Calculated properties

Task: estimate the PBEsol result for LuCd2In (P4/mmm).
Answer: net magnetic moment μ 0.00 μB/atom

Task: estimate the r2SCAN+rVV10 result for Cl<sub>4</sub>FInZr (Pmmn).
Answer: net magnetic moment μ 0.00 μB/atom

Q: What does r2SCAN+rVV10 give for CsCu3Te3 (Pm-3n)?
A: The net magnetic moment μ is 0.00 μB/atom.

Task: estimate the r²SCAN result for Br<sub>3</sub>Cl<sub>3</sub>Li<sub>4</sub>Na<sub>2</sub> (P3m1).
Answer: net magnetic moment μ 0.00 μB/atom

Task: estimate the r2SCAN+rVV10 result for RbZn4As3 (P4/mmm).
Answer: net magnetic moment μ 0.00 μB/atom

Q: What does r²SCAN give for Fe<sub>2</sub>IrNi (I4/mmm)?
A: The net magnetic moment μ is 0.00 μB/atom.

Q: What does r²SCAN give for As<sub>2</sub>NaO<sub>7</sub>Sc (C2)?
A: The net magnetic moment μ is 0.00 μB/atom.

Task: estimate the r²SCAN result for K<sub>2</sub>Li<sub>2</sub>O<sub>7</sub>Se<sub>2</sub> (P1).
Answer: net magnetic moment μ 0.00 μB/atom

Q: What does r²SCAN give for AgHgO<sub>6</sub>Pb<sub>2</sub> (Cmmm)?
A: The net magnetic moment μ is 0.00 μB/atom.

Task: estimate the r2SCAN+rVV10 result for ordered PbTe<sub>0.8</sub>Se<sub>0.2</sub> (R-3m).
Answer: net magnetic moment μ 0.00 μB/atom

Q: What does HSE06+D3 give for ZrPo3Cl6 (P2)?
A: The net magnetic moment μ is 0.00 μB/atom.

Q: What does r2SCAN+rVV10 give for BaCuTe<sub>2</sub> (P4/nmm)?
A: The net magnetic moment μ is 0.00 μB/atom.